DFT results

With DFT (r2SCAN), we obtain for a (101̄0)-oriented NiAs-type SnCu surface (space group P6₃/mmc, no. 194) (7.1 Å thick layer) a surface energy γ of 0.90 J/m^2.
With DFT-PBEsol, we obtain for a (100)-oriented Hf1 Si2 Ti1 surface (space group Pmn2₁, no. 31) (5.5 Å thick layer) a surface energy γ of 2.13 J/m^2.
With DFT-PBEsol, we obtain for a neutral Ba vacancy in BaTiO3 (space group Amm2) (30-atom cell) (remark: doubtful: the moment doesn't fit the electron count, so bands are partly filled on this k-mesh) a theoretical widest DOS gap near the Fermi level EF of 2.200 eV and a theoretical HOMO-LUMO energy gap ΔEHL of 0.000 eV. Experiment gives undoped BaTiO3 (tetragonal, P4mm) a band gap of 3.3 eV.
Calculations on a (112̄0)-oriented Cd1 Pb1 Se1 Te1 surface (space group R3m, no. 160) (4.2 Å thick layer) with DFT (LDA) yield a mean nearest-neighbour distance of 2.679 Å, a separation of the film's two opposite outermost atomic planes of 2.616 Å and a shortest interatomic distance of 2.597 Å.
Calculations on a (112̄0)-oriented Pb2 S1 Se1 surface (space group R3̄m, no. 166) (4.2 Å thick layer) with DFT (r2SCAN) yield a VBM depth below vacuum of 4.98 eV.
With DFT-PBEsol, we obtain for γ-Ge₃N₄ (space group Fd3̄m, no. 227) a mean atomic volume of 10.0 Å^3/atom.
With r²SCAN+D3(BJ)-ATM, we obtain for a (001)-oriented F6 Li2 Ti1 surface (space group P4₂/mnm, no. 136) (18.1 Å thick layer) a surface energy γ of 0.40 J/m^2.
With DFT (LDA), we obtain for an Al-for-Ge substitution (site 6 of 6) in Ge3 Sn2 (space group Cm, no. 8) (sublattice concentration 1/18) (remark: doubtful: it includes the strain energy of another functional's geometry) a substitution energy E_sub of 0.23 eV.